DFT results

Formula  Symmetry  Method  Direct absorption onset at α = 1 μm⁻¹ [eV]  Theoretical energy difference ΔE (absorption onset minus band gap) [eV]  Direct absorption onset at α = 10 μm⁻¹ [eV]  α_direct at λ = 589 nm [per μm]  Ideal PCE at 0.5 μm absorber thickness (direct transitions only) [%]
Na3O(OH)  Ima2  r2SCAN shifted to the HSE06 gap  2.82  0.07  3.47  0.00  6.5
C17H18O5  C2  r2SCAN+rVV10 shifted to the HSE06 gap  3.70  0.01  3.70  0.00  0.5
Nb2P4O15  P21  r2SCAN shifted to the HSE06 gap  5.42  0.08  5.69  0.00  0.0
Gd3ScO6  Cmc21  r2SCAN shifted to the HSE06 gap  5.50  0.27  6.08  0.00  0.0
Ba8Ga10O5(BO3)12  P-1  r2SCAN shifted to the HSE06 gap  6.15  0.62  7.00  0.00  0.0
NaAgCdF4  Imma  r2SCAN shifted to the HSE06 gap  4.00  0.43  6.62  0.00  0.3
In2SiF8  C2/m  r2SCAN+rVV10 shifted to the HSE06 gap  3.37  0.15  3.78  0.00  1.7
Sr2InO3Br  P4/nmm  r2SCAN+rVV10 shifted to the HSE06 gap  4.40  0.78  5.06  0.00  0.0
Rb2Na3InO4  Pnnm  r2SCAN shifted to the HSE06 gap  3.53  0.04  4.12  0.00  1.2
UTa3O10  Fddd  r2SCAN+U shifted to the HSE06 gap  4.93  1.67  5.44  0.00  0.3
Ca2(CN2)F2  P-3m1  r2SCAN shifted to the HSE06 gap  6.51  1.11  6.77  0.00  0.0
RbOH  P21/m  r2SCAN shifted to the HSE06 gap  5.05  0.12  6.51  0.00  0.0